First-principles data

When a C atom (in C8H8O2Ru; bonded to H, 2 C and Ru; one of 4 alike) of the adsorbed product of the step Ru(chd)(CO)3 → Ru(chd)(CO)2* + CO (chd = 1,3-cyclohexadiene) on silanol-terminated SiO2 (α-cristobalite, (101) face) with 4.9 single ≡Si–OH sites per nm² (0.61 nm⁻² coverage) is calculated with r2SCAN ΔSCF on r2SCAN+rVV10 geometries (remark: its lab check passed, but had no case like this; the product may have lower forms), the BE(C 1s) relative to E_vac of the surface prior to adsorption (single-line experimental calibration) is 289.81 eV. When a C atom (bonded to 3 H and N; one of 8 alike) of intact adsorbed Mo(NMe2)4 on Ru(0001) surface with a 1/4 ML p(2×2) oxygen adlayer in hcp hollow sites (0.99 nm⁻² coverage) is calculated with r2SCAN ΔSCF on r2SCAN+rVV10 geometries (remark: its lab check passed, but had no case like this; partly dissociated, with a bond stretched by over 18%), the C 1s binding energy (referenced to the Fermi level, calibrated to one measured line) is 284.92 eV.